Computed values

The removal of one surface atom as H2O(g) on HF-covered hexagonal La2O3(0001) (3.3 HF per nm², starting from the bare surface) (1.20 nm² cell) was studied in r2SCAN+rVV10 (remark: not checked against measurements; a rebuilt layer, which a real surface needn't reach; an upper bound), where its energy cost of removal at the easiest site found, with any ligands abstracted from the surface equals 2.55 eV.

Ta at the coincidence interface of Ir(111) with N-terminated TiN(111) (one solute atom per 1.02 nm², matched at 16:13 surface cells, rotated by 13.9°, TiN strained by 0.8% and 0.8%) was studied in RPBE (remark: the same calculation in r2SCAN missed its lab check; an idealized interface, with no sites tried inside the TiN), where its Δ(2γ_int) per solute atom in the Rice-Wang model, solute on the Ir fracture surface (negative = embrittling) equals 0.27 eV.

A scandium dopant on a silicon site (Sc_Si) in 3C-silicon carbide (3C polytype, charge 0, spin 1/2, about C3v symmetry, nucleus: Si with 4 C at 1.87 to 1.88 Å, 1.87 Å from the atom with the most spin, mean of 3 alike) was studied in HSE06 (remark: the isotropic part lacks core polarization), where its A_iso(²⁹Si) equals 26.9 MHz and its ²⁹Si anisotropic HFCC A_aniso (A∥ = A_iso + 2A_aniso) equals 0.82 MHz.

hexagonal tungsten carbide in P-6m2 (WC-type structure, in compression along [0001], other stresses relaxed) was studied in r2SCAN, where its length of the most stretched W–C bond at 0% compressive strain equals 2.199 Å, its length of the most stretched W–C bond at 0.8% compressive strain equals 2.194 Å, its length of the most stretched W–C bond at 2% compressive strain equals 2.186 Å, its length of the most stretched W–C bond at 4% compressive strain equals 2.173 Å, its length of the most stretched W–C bond at 6% compressive strain equals 2.162 Å and its length of the most stretched W–C bond at 8% compressive strain equals 2.151 Å.

Within PBEsol at r2SCAN's lattice, a complex of a fluorine dopant on an oxygen site and a silicon dopant on a germanium site (F_O–Si_Ge) in hexagonal germanium dioxide (charge +1, C1 symmetry, local vibrational mode: the highest of 9) (remark: its lab check passed, but had no case like this; may lie within the host's longitudinal optical band) is found to have a ν_harm of 1012 1/cm.

An ordered alloy with Zr substituting for 1 of 16 W atoms in tungsten in Im-3m (neutral W15Zr cell of symmetry Pm-3m, in tension along [100], other stresses relaxed) was studied in PBEsol, where its Cauchy stress at 15% tensile strain equals 28.9 GPa, its Cauchy stress at 17.5% tensile strain equals 28.7 GPa and its Cauchy stress at 20% tensile strain equals 26.2 GPa.

Within PBEsol, the band of the symmetric C-H stretch of CH3 bonded to Si (3 modes per cell) at the reacting site before the step O-SiMe3* + AlCl3 → O-AlCl2* + SiMe3Cl (earlier: SiMe3(NMe2) binds at O-H and loses NMe2 as HNMe2) on α-cristobalite SiO2(101) surface with 4.9 single silanol groups per nm² (1.6 nm² cell) (remark: not checked against measurements) is found to have an infrared intensity per cell for polarization perpendicular to the surface of 1.6 km/mol.

Within HISS, Li on Al's site in wurtzite AlN in P63mc (net spin 3 μB at charge +1 and 2 μB at charge 0, in a metastable form at charge 0) (remark: the spin is unsure) is found to have a total mass-weighted distortion ΔQ (+1/0) of 1.35 amu^½ Å and a maximum atomic displacement between charge states +1 and 0 of 0.17 Å.